DFT results

r2SCAN predicts that the lanthanum-vacancy pair (La_Al–V_Al) in corundum (aluminium oxide) (remark: La_Al–v_Al(-3) may not be converged; La_Al–v_Al can rearrange into a lower defect; v_Al can rearrange into a lower defect) has a binding energy (positive if they attract) (La_Al(0) + v_Al(-3) → La_Al–v_Al(-3)) of 0.74 eV.

HSE06 predicts that the boron-chlorine pair (B_C–Cl_C) in 4H-carborundum has a binding energy (positive if they attract) (B_C(-1) + Cl_C(+3) → B_C–Cl_C(+2)) of 1.46 eV, a binding energy (positive if they attract) (B_C(-1) + Cl_C(+2) → B_C–Cl_C(+1)) of 1.10 eV, a binding energy (positive if they attract) (B_C(-1) + Cl_C(+1) → B_C–Cl_C(0)) of 0.81 eV, a binding energy (positive if they attract) (B_C(-1) + Cl_C(0) → B_C–Cl_C(-1)) of 0.42 eV and a binding energy (positive if they attract) (B_C(-1) + Cl_C(-1) → B_C–Cl_C(-2)) of 0.13 eV.

HSE06 gives the fluorine-phosphorus pair (F_O–P_Si) in zircon-type hafnium(IV) silicate a binding energy (positive if they attract) (Fermi level at the valence band's top) of -1.22 eV, a binding energy (positive if they attract) (Fermi level at mid-gap) of -1.22 eV and a binding energy (positive if they attract) (between neutral defects) of 4.01 eV.

HSE06 predicts that the niobium-yttrium pair (Nb_Zr–Y_Zr) in m-zirconium oxide has a binding energy (positive if they attract) (Nb_Zr(+1) + Y_Zr(0) → Nb_Zr–Y_Zr(+1)) of 0.14 eV, a binding energy (positive if they attract) (Nb_Zr(+1) + Y_Zr(-1) → Nb_Zr–Y_Zr(0)) of 0.29 eV, a binding energy (positive if they attract) (Nb_Zr(0) + Y_Zr(-1) → Nb_Zr–Y_Zr(-1)) of 0.07 eV and a binding energy (positive if they attract) (Nb_Zr(-1) + Y_Zr(-1) → Nb_Zr–Y_Zr(-2)) of -0.12 eV.

r2SCAN gives the calcium-nitrogen pair (Ca_Y–N_O) in cubic yttrium(III) oxide [Ia-3] a binding energy (positive if they attract) (Ca_Y(-1) + N_O(+4) → Ca_Y–N_O(+3)) of 1.71 eV, a binding energy (positive if they attract) (Ca_Y(-1) + N_O(+3) → Ca_Y–N_O(+2)) of 1.65 eV, a binding energy (positive if they attract) (Ca_Y(-1) + N_O(+2) → Ca_Y–N_O(+1)) of 0.82 eV, a binding energy (positive if they attract) (Ca_Y(-1) + N_O(0) → Ca_Y–N_O(-1)) of 0.01 eV and a binding energy (positive if they attract) (Ca_Y(-1) + N_O(-1) → Ca_Y–N_O(-2)) of -0.57 eV.

HSE06 predicts that the magnesium-vacancy pair (Mg_Hf–V_O) in monoclinic hafnium dioxide [P21/c] (remark: the host may rearrange around Mg_Hf–v_O(+2); the host may rearrange around Mg_Hf(+2)) has a binding energy (positive if they attract) (Fermi level at the host's own trapped hole's level) of 0.52 eV.

PBE0 predicts that Zr on In's site next to a vacancy of In in bixbyite In2O3 [Ia-3] (remark: Zr_In–v_In(+2) can rearrange into a lower defect; the host may rearrange around Zr_In–v_In(+2); the host may rearrange around v_In(+1)) has a binding energy (positive if they attract) (Zr_In(+1) + v_In(+1) → Zr_In–v_In(+2)) of 0.23 eV.

PBE0 gives the gallium-hafnium pair (Ga_Si–Hf_Si) in alpha-quartz silicon(IV) oxide [P3221] (remark: Ga_Si–Hf_Si(-1) is lower with its parts further apart) a binding energy (positive if they attract) (Ga_Si(-1) + Hf_Si(0) → Ga_Si–Hf_Si(-1)) of -0.16 eV.